Computed values

DFT-PBEsol predicts that In2 P1 Sb1 (No. 156) has an elastic constant C33 of 103.3 GPa and an elastic constant C44 of 19.44 GPa.

DFT (r2SCAN) gives C2 Mo1 Si1 (No. 186) an elastic constant C33 of 453.4 GPa and an elastic constant C44 of 86.40 GPa.

DFT-PBEsol gives B2 Mo1 W1 (No. 119) an elastic constant C33 of 591.0 GPa and an elastic constant C44 of 233.3 GPa.

DFT-PBEsol gives Al1 Ga3 N2 P2 (No. 156) an elastic constant C33 of 244.1 GPa, an elastic constant C44 of 54.68 GPa, a Poisson's ratio (Hill average) of 0.270 and a Vickers hardness (empirical estimate) of 9.431 GPa.

DFT-PBEsol predicts that Bi3 Pt2 Sb1 (No. 148) has an elastic constant C33 of 143.4 GPa and an elastic constant C44 of 46.49 GPa.

DFT-PBEsol gives Cd1 Na2 Sn1 Te4 (No. 121) an elastic constant C33 of 59.46 GPa, an elastic constant C44 of 9.27 GPa and a Poisson's ratio (Hill average) of 0.372.

BLYP gives Cs2FI (P4/mbm) an elastic constant C33 of 37.43 GPa and an elastic constant C44 of 1.80 GPa.

DFT-PBEsol predicts that In2Te5 (I4/m) has an elastic constant C33 of 53.90 GPa, an elastic constant C44 of 12.16 GPa, a highest zone-centre vibration of the computed cell of 187.3 cm⁻¹, a Poisson's ratio (Hill average) of 0.192, a longitudinal speed of sound in a polycrystal of 2.542 km/s and a transverse speed of sound in a polycrystal of 1.569 km/s.

DFT (r2SCAN) gives N3 Ti1 V1 Zr1 (No. 156) an elastic constant C33 of 477.1 GPa, an elastic constant C44 of 202.2 GPa, a Poisson's ratio (Hill average) of 0.252, a longitudinal speed of sound in a polycrystal of 8.911 km/s, a transverse speed of sound in a polycrystal of 5.131 km/s and an elastic Debye temperature of 786.2 K.

DFT (LDA) gives Al1 C2 W3 (No. 194) an elastic constant C33 of 407.8 GPa and an elastic constant C44 of 112.6 GPa.

DFT-PBEsol predicts that Bi1 Li4 Nb2 O12 Ta1 (No. 146) has an elastic constant C33 of 241.2 GPa, an elastic constant C44 of 81.65 GPa, a highest zone-centre vibration of the computed cell of 870.7 cm⁻¹, a Poisson's ratio (Hill average) of 0.230, a longitudinal speed of sound in a polycrystal of 6.009 km/s and a transverse speed of sound in a polycrystal of 3.557 km/s.

DFT-PBE gives Ge1 Mo1 Si1 (No. 107) an elastic constant C33 of 383.9 GPa and an elastic constant C44 of 161.5 GPa.

DFT-PBE predicts that Ge2 Si1 Sn3 (No. 156) has an elastic constant C33 of 99.41 GPa and an elastic constant C44 of 28.12 GPa.

DFT-PBEsol predicts that Bi1 Li4 Nb1 O12 Ta1 V1 (No. 146) has an elastic constant C33 of 232.7 GPa, an elastic constant C44 of 55.71 GPa, a highest zone-centre vibration of the computed cell of 875.1 cm⁻¹, an energy of mixing from Li4TaBiNb2O12 and Li4TaBiV2O12 in the R3 structure of 3.658 meV/atom, a Poisson's ratio (Hill average) of 0.261 and a longitudinal speed of sound in a polycrystal of 5.719 km/s.

DFT-PBEsol gives Li1 Na1 Nb1 O6 Ta1 (No. 146) an elastic constant C33 of 217.0 GPa, an elastic constant C44 of 55.73 GPa, a highest zone-centre vibration of the computed cell of 907.3 cm⁻¹, an energy of mixing from Li2TaNbO6 and Na2TaNbO6 in the R3 structure of 17.28 meV/atom, a Poisson's ratio (Hill average) of 0.244 and a longitudinal speed of sound in a polycrystal of 5.769 km/s.

DFT-PBEsol predicts that Al1 In2 P2 Sb1 (No. 164) has an elastic constant C33 of 109.9 GPa, an elastic constant C44 of 36.52 GPa, a Poisson's ratio (Hill average) of 0.328, a longitudinal speed of sound in a polycrystal of 4.449 km/s, a transverse speed of sound in a polycrystal of 2.249 km/s and an elastic Debye temperature of 271.7 K.